Simulation summary

According to r2SCAN, IrPd₂Al₈ (#12) has a shear modulus of 54.8 GPa, a Young's modulus of 144 GPa, a Poisson ratio of 0.31, a density of 5.93 g/cm³, a hydrostatic bulk modulus of 129 GPa and a universal anisotropy index of 0.52.
At the r2SCAN level, Sc5Mg2Pd2Ga (P4/mbm) shows a reflectance (450 nm) of 51 %, a reflectance (550 nm) of 55 %, a reflectance (633 nm) of 55 % and a reflectance (650 nm) of 55 %.
According to r²SCAN+rVV10, C10H8CoN6O4S2 (P-1) has a net moment of 0.00 μB/atom.
According to r2SCAN, AgPdInF₆ (#102) has a mean electron mass of 26.00 m_e.
According to r2SCAN, SrAu₈Bi₃ (#160) has a shear modulus of 22.6 GPa, a Young's modulus of 62.7 GPa, a Poisson ratio of 0.39, a density of 14.5 g/cm³, a hydrostatic bulk modulus of 94.2 GPa and a universal anisotropy index of 0.15.
According to r2SCAN, La₂Ir₃PdGa₄ (#115) has an electrons per atom (filled shells, La 5d) of 2.0, a band centre from the Fermi level (filled shells, La 5d) of -2.98 eV, an electrons per atom (filled shells, La 4f) of 0.2, a band centre from the Fermi level (filled shells, La 4f) of -2.02 eV, an electrons per atom (filled shells, Ir 5d) of 8.1 and a band centre from the Fermi level (filled shells, Ir 5d) of -2.66 eV.
At the r²SCAN+U level, MgFe₃O(PO₄)₃ (#11) shows an energy of formation of -2.29 eV/atom.
According to r2SCAN, Sr₃In₃Sn₂ (#63) has a mean Bader basin volume (Sr) of 22.3 Å³, a mean Bader basin volume (In) of 36.4 Å³ and a mean Bader basin volume (Sn) of 38.4 Å³.
At the r2SCAN level, La2Zn3Ga5 (P-4m2) shows a mean Bader basin volume (La) of 23.1 Å³, a mean Bader basin volume (Zn) of 17.8 Å³ and a mean Bader basin volume (Ga) of 19.5 Å³.
According to r2SCAN, Ba3CuTi2O8 (C2/m) has a magnetisation of 0.054 T.
According to r2SCAN, NiPt4Au (P4/mmm) has a mean Bader basin volume (Ni) of 9.6 Å³, a mean Bader basin volume (Pt) of 16.0 Å³ and a mean Bader basin volume (Au) of 16.0 Å³.
At the r2SCAN level, Ba₂PtAu₂ (#12) shows an electrons per atom (filled shells, Ba 5p) of 6.0, a band centre from the Fermi level (filled shells, Ba 5p) of -13.89 eV, an electrons per atom (filled shells, Pt 5d) of 9.5, a band centre from the Fermi level (filled shells, Pt 5d) of -2.44 eV, an electrons per atom (filled shells, Au 5d) of 9.8 and a band centre from the Fermi level (filled shells, Au 5d) of -4.48 eV.